bismuth indium oxide (BiIn₃O₆) (R3)
functional: LDA
hole eff. mass (directional harmonic avg.): 2.196 m_0
Voigt–Reuss–Hill shear modulus: 54.16 GPa
VRH-averaged elastic modulus E: 145.4 GPa
C11: 265.9 GPa
C12: 154.1 GPa